Calculated properties

LiAg2TaSe4 (I-4), -3% uniaxial strain along [100]
functional: SCAN0
calculated band gap: 2.86 eV

CS2 (carbon bisulfide) (Pbcn)
functional: rVV10
volume: 25.3 Å³/atom

Zr4S2Se5Te (P3m1), +1.5% biaxial strain in the (0001) plane, other dimensions held
functional: r2SCAN+rVV10
remark: doubtful
density of states within about 0.4 eV of the Fermi level: 0.214 states/eV per atom

SO2 (sulfurous anhydride) (Fm-3m)
functional: DFT-LDA
remark: doubtful: it includes the strain energy of another functional's geometry
energy of formation: 0.02 eV/atom

Li6UO6 (hexalithium uranate) (R-3m)
functional: DFT (PBEsol)
remark: doubtful
hole mass (harmonic mean over directions): 2.498 m_e

K3MgZn2P3O12 (C2)
functional: SevenNet-l3i5 (machine-learned potential)
remark: without LO-TO splitting
top optical phonon: 1092 cm-1

SrTiB4 (P6/mmm)
functional: DFT (PBEsol)
density of states within about 0.2 eV of the Fermi level: 0.335 states/eV per atom

CrMo2C2 (R-3m), on the lattice of VMo2C2
functional: DFT (r2SCAN)
net moment: 0.37 μB/atom

Mn2Ge (P6_3/mmc), +0.75% biaxial strain in the (0001) plane
functional: DFT (PBEsol)
energy relative to the unstrained cell: 1.666 meV/atom
mean in-plane stress, positive in tension: 3.220 GPa

Sc2AlGaN4 (Pm)
functional: SCAN+rVV10
mean electron mass: 0.33 m_e

C6H14O5 (C2), at 3 GPa
functional: DFT-LDA
remark: doubtful
mean electron mass: 1.64 m_e

MgZn2S3 (C222_1)
functional: DFT (PBEsol)
volume: 20.3 Å³/atom

C2H2Cl4 (P21/c)
functional: DFT (r2SCAN)
remark: doubtful
mean electron mass: 6.41 m_e

CoCu4Ag4 (I4/mmm)
functional: PET-OMat-S (machine-learned potential)
remark: not the ground state
shear modulus (Hill average): 27.22 GPa
Young's modulus (Hill average): 75.40 GPa
elastic constant C11: 142.8 GPa
elastic constant C12: 78.80 GPa
elastic constant C13: 105.9 GPa
elastic constant C33: 120.0 GPa

SrPbCu4O6 (C2/m), -1.5% uniaxial strain along [100]
functional: GAM
calculated band gap: 0.00 eV

CuAgIrBr6 (R3), +2.4% biaxial strain in the (0001) plane
functional: r2SCAN+D3(BJ)
net moment: 0.11 μB/atom

1T-vanadium(IV) selenide, at 1.5 GPa
functional: rMGGAC
net moment: 0.36 μB/atom

SrBa2YTe4 (P2/m)
functional: r2SCAN+SOC
density of states within about 0.2 eV of the Fermi level: 0.309 states/eV per atom

Ir3CuAl4 (I4/mmm), I4/mmm order with 50% unlike pairs
functional: TASK
density of states within about 0.4 eV of the Fermi level: 0.219 states/eV per atom

Sc2CoAlO6 (R3)
functional: DFT (PBEsol)
volume: 9.7 Å³/atom

RuIrO4 (Cmmm), +3% uniaxial strain along [010]
functional: OFR2
density of states within about 0.2 eV of the Fermi level: 0.485 states/eV per atom
energy relative to the unstrained cell: 11.89 meV/atom
uniaxial stress, positive in tension: 12.03 GPa

Rb4CdAs2 (R-3m)
functional: hybrid DFT (HSE06)
density: 3.275 g/cm³
mean distance to the nearest neighbour: 3.093 Å
lattice constant a: 6.090 Å
lattice constant c: 28.61 Å
mean distance from the Rb site to its first shell of neighbours: 3.888 Å

ScSiS3 (P-31m)
functional: PET-OMAD-S+D3(BJ) (machine-learned potential)
volume: 19.5 Å³/atom

Ba2ScNbO6 (Amm2), -1.5% biaxial strain in the (010) plane
functional: DFT (PBEsol)
remark: without LO-TO splitting
top optical phonon: 774 cm-1

Fe5Si7 (I4mm), -1% biaxial strain in the (001) plane
functional: DFT (r2SCAN)
density of states within about 0.4 eV of the Fermi level: 0.501 states/eV per atom
spin polarisation near the Fermi level: -58.95 %
largest spin moment on one atom: 1.431 μB

Gd3NbO7 (C2221), at 5 GPa
functional: DFT (PBEsol)
largest spin moment on one atom: 6.774 μB

Ti2TaMoGe2 (Pmc2_1), on the lattice of Hf2TaMoGe2
functional: DFT (r2SCAN)
mean distance to the nearest neighbour: 2.651 Å
mean distance from the Ti site to its first shell of neighbours: 2.890 Å

WRh (Pmma)
functional: DFT (PBEsol)
lowest optical phonon at the zone centre (negative if imaginary): 61.84 cm⁻¹

Cu2HgSiS2Se2 (Fmm2)
functional: hybrid DFT (HSE06)
volume: 21.1 Å³/atom

Pb2Sn3HgTe6 (C2/m)
functional: PET-OMAD-S (machine-learned potential)
volume: 31.2 Å³/atom

ZrSn3S6Te2 (P3m1)
functional: rev-vdW-DF2
volume: 24.9 Å³/atom

cubic potassium chlorostannate (Fm-3m)
functional: DFT-LDA
remark: doubtful
hole mass (harmonic mean over directions): 1.384 m_e